Simulation summary

| Formula | Symmetry | System | Functional | Remark | ΔE_f [eV] |
|---|---|---|---|---|---|
| Mo2S3Se | Pmn21 | neutral Mo vacancy (next to 3 S and 3 Se), 24-atom cell, from the pure elements | MACE-MPA-0+D3(BJ) (machine-learned potential) | - | 4.67 |
| Mo1 N2 Nb1 | P6̄m2, No. 187 | V_N⁰, pure-element reservoirs, 36-atom supercell | PBE | - | 0.50 |
| ordered GaTe₀.₁₂₅Se₀.₈₇₅ | P3m1, No. 156 | V_Se⁰ (site 5 of 7), pure-element reservoirs, 48-atom supercell | LDA | doubtful: it includes the strain energy of another functional's geometry | 3.12 |
| Zn3SSeTe | P3m1 | neutral S vacancy, under +0.75% of biaxial strain in the (0001) plane (on the ordered crystal's own axes), 24-atom cell, from the pure elements | PBEsol | doubtful: it includes the strain energy of another functional's geometry | 3.45 |
| ordered Si₀.₃₇₅Ge₀.₆₂₅ | Pmm2, No. 25 | V_Ge⁰ (site 2 of 4), +0.75% equibiaxial strain in (100) ∥ cubic {110}, supercell size: 32 atoms, μ at the Ge-rich limit | optB88-vdW | doubtful: it includes the strain energy of another functional's geometry | 1.99 |
| As1 P1 Sn1 Zn1 | R3m, No. 160 | Zn_P⁰, pure-element reservoirs, 28-atom supercell | SevenNet-l3i5 (machine-learned potential) | - | 0.78 |
| Ge3 Ta5 | Fmmm, No. 69 | V_Ta⁰ (4-fold site), 32-atom supercell, Ta-rich conditions | MACE-MPA-0 (machine-learned potential) | - | 1.19 |
| WMoTe4 | P-6m2 | neutral Mo-on-W antisite, under -1.5% of biaxial strain in the (0001) plane, 24-atom cell, from the pure elements | PBE | doubtful: it includes the strain energy of another functional's geometry | -0.63 |
| Al2 As2 Ga1 Sb1 | P3m1, No. 156 | V_As⁰ (next to 1 Al and 3 Ga), pure-element reservoirs, 24-atom supercell | SevenNet-l3i5 (machine-learned potential) | - | 2.63 |
| In3 P2 Sb1 | I4̄m2, No. 119 | Sb_P⁰, pure-element reservoirs, 30-atom supercell | MACE-MPA-0 (machine-learned potential) | - | 0.29 |
| Cr1 Se2 | P6₃/mmc, No. 194 | Bᵢ⁰, (0001) biaxial strain ε = +1%, 24-atom cell, Se-rich limit | LDA | doubtful: it includes the strain energy of another functional's geometry | 1.56 |
| Al2 As1 Ga4 P5 | Pmm2, No. 25 | Ga_P⁰ (site 5 of 5), pure-element reservoirs, 48-atom supercell | PBEsol | doubtful | 3.02 |
| ordered Zr₀.₅Ti₀.₅S₂ | P3̄m1, No. 164 | Zr_Ti⁰, pure-element reservoirs, 24-atom supercell | PBE+D3(BJ) | - | -0.84 |
| Ga1 Sb1 | - | Ga_Sb⁰, 32-atom supercell, Ga-rich conditions | PBE | - | 0.80 |
| ordered AlP₀.₇₅As₀.₂₅ | R3m, No. 160 | V_As⁰, pure-element reservoirs, 32-atom supercell | LDA | doubtful: it includes the strain energy of another functional's geometry | 4.05 |
| ordered MoSe₀.₅Te₁.₅ | P3m1, No. 156 | V_Te⁰ (site 1 of 3), pure-element reservoirs, 24-atom supercell | r2SCAN+rVV10 | - | 2.80 |
| ordered MoS₀.₇₅SeTe₀.₂₅ | P3m1, No. 156 | V_S⁰ (site 1 of 3), pure-element reservoirs, 36-atom supercell | PET-OMat-S (machine-learned potential) | doubtful: it includes the strain energy of another functional's geometry | 3.02 |
| Cu1 Li1 O1 | C2/m, No. 12 | V_O⁰ (next to 3 Cu and 1 Li), pure-element reservoirs, 24-atom supercell | PBE | - | 3.18 |
| GeSi9 | Cm | neutral Cu interstitial, 30-atom cell, Si-rich | PBEsol | - | 1.32 |
| O2 Si1 | Ima2, No. 46 | V_O⁰ (site 3 of 3), 36-atom supercell, O-rich conditions | MACE-MPA-0 (machine-learned potential) | - | 5.80 |
| ordered GaAs₀.₆Sb₀.₄ | Cm, No. 8 | V_Sb⁰ (site 2 of 2), pure-element reservoirs, 30-atom supercell | r2SCAN | doubtful: it includes the strain energy of another functional's geometry | 2.96 |
| NbW3S8 | Pmm2 | neutral S vacancy (site 2 of 4), 24-atom cell, from the pure elements | PBE+D3(BJ) | - | 3.07 |
| Al1 N3 Ti2 | P1̄, No. 2 | V_N⁰ (site 3 of 4), pure-element reservoirs, 36-atom supercell | r2SCAN | - | 3.32 |
| ordered W₀.₂₅Mo₀.₇₅SeTe | P3m1, No. 156 | W_Mo⁰ (site 3 of 3), pure-element reservoirs, 36-atom supercell | r2SCAN | doubtful: it includes the strain energy of another functional's geometry | 0.54 |
| MnS | R-3m | neutral H interstitial, 28-atom cell, Mn-rich | LDA | doubtful: it includes the strain energy of another functional's geometry | 1.05 |
| Ni3Si | Pm-3m | neutral Ni vacancy, 32-atom cell, Si-rich | TPSS | doubtful: it includes the strain energy of another functional's geometry | 1.34 |
| InAlNSb | R3m | neutral Al interstitial, 28-atom cell, from the pure elements | MACE-MPA-0 (machine-learned potential) | - | 0.40 |
| Ge2 Se3 Sn4 Te3 | P3m1, No. 156 | V_Sn⁰ (site 2 of 4), pure-element reservoirs, 36-atom supercell | PET-OMAD-S (machine-learned potential) | - | 0.57 |
| GeS | R3m | neutral H interstitial, 32-atom cell, Ge-rich | PBEsol | doubtful | 1.43 |
| ordered Sr₀.₈Ca₀.₂Cl₂ | Immm, No. 71 | Ca_Sr⁰ (site 2 of 2), pure-element reservoirs, 30-atom supercell | PBEsol | - | 0.45 |
| Al2 C3 Hf5 | R3̄m, No. 166 | V_Al⁰, pure-element reservoirs, 30-atom supercell | PBE | - | 2.87 |
| Fe | I4/mmm | neutral O interstitial, 32-atom cell, from the pure elements | PBE | - | -0.16 |